Y2OBr3 (space group C2/m) | r²SCAN+rVV10 | electron effective mass m* 1.40 mₑ
CeHg2In3Cl6 (space group C2/m) | r²SCAN+U | abs(m_spin) on Ce (SOC) 0.98 μB | net μ_spin (SOC) 0.99 μB per formula unit
TlCuCoCl4 (space group I-4) | r²SCAN+U+rVV10 | atomic volume 26.5 Å³ per atom
Ca3Mg2Ga4 (space group C2/m) | r2SCAN meta-GGA | average Bader charge of Ca 1.35 e | average Bader charge of Mg 1.31 e | average Bader charge of Ga -1.67 e
Ba2RhTaO6 (space group Fm-3m) | r2SCAN meta-GGA | average Bader charge of Ba 1.59 e | average Bader charge of Rh 1.43 e | average Bader charge of Ta 2.92 e | average Bader charge of O -1.25 e
UAu2In (space group Fm-3m) | r2SCAN meta-GGA | colour parameter L* 81 | CIELAB a* 2 | CIELAB b* 13 | C* (CIELAB color) 13
Na2BaOsO5 (space group Immm), osmium-189 Mössbauer spectra | r2SCAN meta-GGA | δ(Os) relative to the ¹⁸⁹Ir source -0.86 mm/s
La2OsO5 (space group I4/m) | r2SCAN meta-GGA | magnetic moment per atom 0.00 μB/atom
V3Cr2Pd (space group P4/mmm) | r2SCAN meta-GGA | magnitude of e²qQ/h at the Pd site 76.3 MHz | highest nuclear quadrupole resonance frequency of palladium 22.9 MHz
ThMn12 (space group I-4m2) | r2SCAN meta-GGA | incompressibility 68 GPa
La2Y2Co (space group C2/m) | r2SCAN meta-GGA | shortest La–Co bond length 2.69 Å | shortest Y–Co bond length 2.70 Å
YbCdSn (space group P-62m) | r2SCAN meta-GGA | atomic volume 25.7 Å³ per atom
K3FeV2O8 (space group P-3m1) | r²SCAN+U | electron effective mass m* 2.30 mₑ
Ba3Ge2Si2 (space group C2/m) | r2SCAN meta-GGA | interband imaginary permittivity ε″ at 3 eV 9.8 | interband imaginary permittivity ε″ at 5 eV 7.1
Sc8Ge3Se4S (space group R-3m) | r2SCAN meta-GGA | computed band gap Eg 0.00 eV
ScSe3 (space group Cmcm) | HSE06 hybrid DFT | computed band gap Eg 0.00 eV